First-principles data

Sc3RuAg2 in P4/mmm, no. 123
functional: PET-OMAD-S (machine-learned potential)
elastic stiffness coefficient c44: 50.48 GPa
Poisson's ratio ν_H in the Hill approximation: 0.308
longitudinal wave velocity of the polycrystalline aggregate: 4.763 km/s
v_t (polycrystal): 2.510 km/s
θ_D^el: 318.0 K

V6RuCo in Pm-3, Ni substituting for Co, 1 in 4
functional: r2SCAN
electronic density of states near the Fermi level (within about 0.4 eV): 0.854 states/eV per atom

Ba3Ta2O7 in I4/mmm, no. 139, neutral C_i center, 24-atom supercell
functional: TM
electronic density of states near the Fermi level (within about 0.4 eV): 0.230 states/eV per atom

NiAuSn2 in Pmmn, (100) surface, 7.7 Å film
functional: r2SCAN
γ_surf: 0.73 J m-2

PtPd5 in C2/m
functional: PBEsol
electronic density of states near the Fermi level (within about 0.2 eV): 2.084 states/eV per atom
shear modulus (VRH average): 59.19 GPa
modulus of elasticity (Hill average): 162.9 GPa
Poisson's ratio ν_H in the Hill approximation: 0.376
longitudinal wave velocity of the polycrystalline aggregate: 4.653 km/s
v_t (polycrystal): 2.073 km/s

FeNi2Pt4 in Immm, no. 71
functional: EAM (force field)
v_t (polycrystal): 1.851 km/s
θ_D^el: 264.1 K

Ti3FeCo2 in P4/mmm, no. 123
functional: r2SCAN
remark: doubtful
electronic density of states near the Fermi level (within about 0.4 eV): 0.549 states/eV per atom
spin polarization P close to the Fermi level: 51.17 %
maximum local spin moment: 1.470 Bohr magnetons

rock-salt scandium(III) nitride in Fm-3m, no. 225
functional: r2SCAN
lattice constant a: 4.510 angstrom
measured: a = 4.502 Å (rocksalt)